Simulation summary

At the PBEsol level, the band of the Hf-N stretch of N bonded to two C and Hf (3 modes per cell) at the reacting site after the step O-H* + Hf(NEtMe)4 → O-Hf(NEtMe)3* + HNEtMe on fully passivated Si(100)-2×1 with one OH on each dimer atom along one side of the row and one H on each along the other (1.2 nm² supercell) (remark: not checked against measurements; the product may have lower forms) shows an integrated IR absorption intensity per cell, polarised along the surface normal of 3.0 km/mol.
According to PBEsol, the band of the Hf-O stretch of OH bonded to Hf (the highest in wavenumber of 3 such; one mode per cell) at the reacting site before the step Hf-O-H* + AlMe3 → Hf-O-AlMe2* + CH4 (earlier: HfCl4 binds at O-H and loses Cl as HCl, then H2O replaces the grafted group's Cl with OH, releasing HCl (three times)) on α-cristobalite SiO<sub>2</sub>(101) with a single-silanol density of 4.9 nm⁻² (1.6 nm² supercell) (remark: not checked against measurements; less sure, as it couples to atoms that were held) has an integrated IR absorption intensity per cell, polarised along the surface normal of 88 km/mol.